{"compound": "ZnLa2BaS5", "space_group": "#140", "system": "V_Ba", "method": "HSE", "transition level above valence band (0/-2) [eV]": 0.67, "transition level below conduction band (0/-2) [eV]": 1.66}
{"compound": "LiBeP", "space_group": "P4/nmm", "system": "Li vacancy", "method": "HSE", "transition level above valence band (0/-1) [eV]": 0.03, "transition level below conduction band (0/-1) [eV]": 1.74}